Calculated properties

We ran r²SCAN on Rh7Si2Sr3 (space group R-3m) and found that its free-carrier plasma frequency is 2.85 eV, its rms electron group velocity at EF is 3.01 ×10⁵ m/s, its interconnect figure of merit ρλ is 20.3 ×10⁻¹⁶ Ω m², its lowest free-carrier plasma energy is 2.75 eV, its ωp,max is 3.05 eV and its product of resistivity and electron mean free path along the most favourable axis is 17.6 ×10⁻¹⁶ Ω m².
We ran r²SCAN on CuSZr3 (space group Cmcm) and found that its free-carrier plasma frequency is 2.70 eV, its rms electron group velocity at EF is 2.31 ×10⁵ m/s, its interconnect figure of merit ρλ is 16.9 ×10⁻¹⁶ Ω m², its lowest free-carrier plasma energy is 2.09 eV, its ωp,max is 3.41 eV and its product of resistivity and electron mean free path along the most favourable axis is 11.5 ×10⁻¹⁶ Ω m².
When Ba3BiSn4 (space group I4/mcm) is calculated with r²SCAN, the free-carrier plasma frequency is 1.73 eV, the rms electron group velocity at EF is 2.56 ×10⁵ m/s, the interconnect figure of merit ρλ is 46.1 ×10⁻¹⁶ Ω m², the lowest free-carrier plasma energy is 1.43 eV, the ωp,max is 1.87 eV and the product of resistivity and electron mean free path along the most favourable axis is 40.3 ×10⁻¹⁶ Ω m².
When HfMnRuTi (space group F-43m) is calculated with r²SCAN, the free-carrier plasma frequency is 4.86 eV, the rms electron group velocity at EF is 4.50 ×10⁵ m/s, the interconnect figure of merit ρλ is 10.6 ×10⁻¹⁶ Ω m² and the current spin polarisation P is -25 %.